DFT results

According to r²SCAN, cubic Laves phase LuCo₂ has a formation enthalpy of -0.2 eV per atom.

According to r²SCAN, hexagonal antiperovskite Ba3SbN (P63/mmc) has a formation enthalpy of -1.1 eV per atom.

At the r²SCAN level, triclinic GaNbO₂ (No. 2) shows a formation enthalpy of -2.0 eV per atom.

According to r2SCAN+U, orthorhombic LiMoSiO₄ (No. 62) has a formation enthalpy of -2.6 eV per atom.

According to r²SCAN, Fe5Co3Ni2 (P2/m) has a formation enthalpy of -0.1 eV per atom.

According to r²SCAN, CaZn2CoTe4 (Cm) has a formation enthalpy of -0.7 eV per atom.

At the r²SCAN level, SrMnN2 (P21) shows a formation enthalpy of -0.7 eV per atom.

According to r²SCAN, cubic HfRu₃ (No. 221) has a formation enthalpy of -0.2 eV per atom.